| Formula | Functional | Remark | Gibbs free energy change on adsorption (harmonic) at 200 °C and 10 Pa [eV] | Gibbs free energy change on adsorption (harmonic) at 300 °C and 10 Pa [eV] | Gibbs free energy change on adsorption (harmonic) at 400 °C and 10 Pa [eV] |
|---|---|---|---|---|---|
| CH3CH(CH3)OH on (131)-oriented C54 TiSi2 with a mixed Si/Ti terminating layer (crystal axes chosen so that a < b < c) | optB88-vdW//rev-vdW-DF2 | the same calculation in rev-vdW-DF2 missed its lab check on binding energies | -0.32 | -0.07 | 0.17 |
| AlBr3 on W(110) | rev-vdW-DF2 | this method missed its lab check on binding energies; a pose with a barely broken bond is lower; some starts fell apart, so it may be short-lived | -1.49 | -1.23 | -0.98 |
| BH2OC(CF3)(CHC(CF3)(O)) adsorbed on the Ru (0001) facet | r2SCAN+rVV10//rev-vdW-DF2 | the same calculation in rev-vdW-DF2 missed its lab check on binding energies | -2.53 | -2.22 | -1.91 |
| cyclo[C(CCH2)CHCHCHCH] on Ni-terminated δ-Ni2Si(100) (axes b < a < c) | rev-vdW-DF2 | this method missed its lab check on binding energies | -1.52 | -1.22 | -0.92 |